DFT results

formula  system  method  remark  quadrupole coupling C_Q of ⁶⁷Zn [MHz]  field-gradient asymmetry η
amorphous indium zinc oxide with an atomic In:Zn ratio of 1:5  Zn atom (with a share of the trapped electrons; neighbours O at 1.98, 2.08 and 2.16 Å; nearest metal Zn at 2.58 Å; 1.58 Å from the defect) at an O vacancy with one H 2.2 Å away (charge -1; as H on metal; the missing O was bonded to 4 Zn; the metals nearest to the vacant site are Zn at 1.6 Å, Zn at 1.6 Å, Zn at 1.9 Å, Zn at 2.3 Å and Zn at 3.4 Å)  r2SCAN meta-GGA  such values missed their lab check; a learned potential made the glass; it may ionize in a larger cell; metals trap two of the electrons, and in HSE06 such forms are almost never as stable as charge +1  -17.7  0.45